{"formula": "clean TiN(100) surface", "case": "N atom (bonded to 2 C and Ta; N-C 1.44 Å, N-Ta 2.06 Å) of intact adsorbed Ta(NMe2)5, coverage = 0.86/nm2", "xc": "r2SCAN ΔSCF on r2SCAN+rVV10 geometries", "remark": "not checked against measurements", "initial-state part of the N 1s shift (relative to N bonded to 2 C and Ta in gaseous Ta(NMe2)5, 1.45, 1.45 and 1.98 Å from its heavy neighbours, after adding the adsorbate-free surface's work function) [eV]": -0.54}